Computed values

amorphous oxide of In and Zn in the atomic ratio 1:2, O atom (bonded to 2 In and 2 Zn; to 2 In and 1 Zn without the defect; 3.90 Å from the defect) at an O vacancy holding two H (charge 0; as two H on metals; the missing O was bonded to 2 In and 1 Zn; nearest metals Zn at 1.8 Å, In at 1.9 Å, In at 2.4 Å, In at 3.1 Å and Zn at 3.6 Å) / r²SCAN (remark: such values missed their lab check; a learned potential made the glass) / electric quadrupole coupling constant C_Q of the O-17 nucleus 2.86 MHz / ηQ 0.82
gaseous AsClBr, name: bromochloroarsenic / binary-encounter-Bethe (BEB) theory on Hartree-Fock orbitals with an ωB97M-V threshold (remark: this method missed its lab check) / total electron-impact ionization cross section at the peak 10.7 Å²
amorphous oxide of In and Ga in the atomic ratio 1:2, Ga atom (neighbours O at 1.85, 1.90, 2.04, 2.30 and 2.32 Å; H at 1.62 Å; nearest metal In at 2.96 Å; 1.62 Å from the defect) at interstitial H (charge -1; as H on metal; nearest metals Ga at 1.6 Å, In at 2.1 Å, Ga at 2.8 Å, Ga at 2.8 Å and Ga at 2.8 Å) / r²SCAN (remark: not checked against measurements; a learned potential made the glass; usually not the lowest form at this charge; without the cell's charged background, about 0.2 eV higher per unit of positive charge; with the core hole its sign may differ) / ΔEB(Ga 1s, initial state) with respect to the pristine-film Ga average 0.03 eV / initial-state chemical shift of the Ga 1s XPS binding energy from the same atom's defect-free value -0.28 eV
the reaction Si3H8* → SiH3SiH2SiH2* + H* on Si-terminated tetragonal MoSi2(112) precovered with 3.6 (Cp) per nm², 1.65 nm² cell / rev-vdW-DF2 (remark: this method missed its lab check on clean surfaces' barriers; the layer rearranges into a higher form than its reference, and a lower one may exist; the search may have missed a lower arrangement of the layer) / activation barrier relative to the adsorbed reactant 1.09 eV / activation energy of the reverse reaction from the separately adsorbed products 1.13 eV / transition-state energy relative to the gas-phase reactant 0.68 eV
Al3 Ir1 in #194, freestanding 3.1 nm (0001) film, 24 atomic layers, both faces Al-terminated and cut 1.32 Å above the next Al/Ir layer, 300 K, current along [11-20] / r²SCAN (remark: not checked against measurements; magnetic here, unlike the bulk, perhaps spuriously) / ballistic conductance per unit width at E − EF = -0.2 eV 11.1 G₀/nm / ballistic conductance per unit width at E − EF = -0.1 eV 11.4 G₀/nm / ballistic conductance per unit width at E − EF = +0.1 eV 11.1 G₀/nm / ballistic conductance per unit width at E − EF = +0.2 eV 11.0 G₀/nm
a single Sn adatom on bare TiN(111), ending in Ti / transition-state theory on RPBE with rev-vdW-DF2's prefactor (remark: the same calculation in r2SCAN+rVV10 missed its lab check on barriers; the program warned about an electronic state; the slab's magnetism may be an artefact) / site-to-site jump frequency per path along the easiest direction at 25 °C 2.7e+10 s⁻¹ / site-to-site jump frequency per path along the easiest direction at 100 °C 6e+10 s⁻¹
rutile SnO$_2$, rhenium substituting for tin, total spin moment of 1 μB in the +2 charge state and 2 μB in the +1 charge state / HISS (remark: such values missed their lab check) / photon energy of vertical emission on electron capture at charge +2, if radiative 1.02 eV / Franck-Condon photoionization energy for electron release from charge +1 2.94 eV / vertical PL energy, valence band hole captured by the defect at q = +1 1.11 eV / vertical photoionisation energy for hole release from charge state +2 3.03 eV
product complex of the gas-phase protolysis Cu(hfac)(cod) + HI → Cu(cod)I + Hhfac, singlet; Hhfac: hexafluoroacetylacetone (enol), cod: 1,5-cyclooctadiene, hfac: hexafluoroacetylacetonate / PBE0-D3(BJ)//ωB97X-D3(BJ) (remark: not checked against measurements) / enthalpy change from the free reactants at 298 K -52.2 kJ/mol
bare Ir(111), C atom (bonded to 2 H, N and C; one of 4 alike) of intact adsorbed Hf(NEtMe)4, coverage 0.63 per nm² / RPBE ΔSCF on r2SCAN+rVV10 geometries (remark: not checked against measurements; a charge-transfer final state, so the main line may lie higher) / core-level C 1s binding-energy shift (relative to C bonded to 2 H, N and C in gaseous Hf(NEtMe)4, after adding the adsorbate-free surface's work function) 0.15 eV
tetragonal (P42/nmc) HfO2 with Mg on 3.12% of the cation sites and Mo on 3.12% of the cation sites, stress-free, one quasi-random Hf30MgMoO64 cell / r2SCAN+rVV10 (remark: not checked against measurements; the cell is held, and may deform if free) / one third of the trace of the optical dielectric tensor 4.79
amorphous oxide of Ga and Zn in the atomic ratio 1:5, O atom (bonded to 1 Ga and 2 Zn; 2.91 Å from the defect) at an O vacancy holding one H (charge +1; as H on metal; the missing O was bonded to 1 Ga and 2 Zn; nearest metals Ga at 1.8 Å, Zn at 1.9 Å, Zn at 2.4 Å, Zn at 3.3 Å and Zn at 3.6 Å) / r²SCAN (remark: such values missed their lab check; a learned potential made the glass) / electric quadrupole coupling constant C_Q of the O-17 nucleus 4.87 MHz / ηQ 0.42
amorphous Ta2O5 with 4.7 OH per nm², Cl atom (in AlCl2; bonded to Al; accepting an H bond from O) of the adsorbed product of the step O-H* + AlCl3 → O-AlCl2* + HCl, coverage 0.79 per nm² / PBEsol ΔSCF on r2SCAN+rVV10 geometries (remark: not checked against measurements; one small patch, and a learned potential made the glass; the surface is metastable, as it has a lower form; the product may have lower forms) / Cl 2p3/2 core-electron binding energy shift (ΔCEBE) relative to Cl bound to Al in an isolated AlCl3 molecule -3.28 eV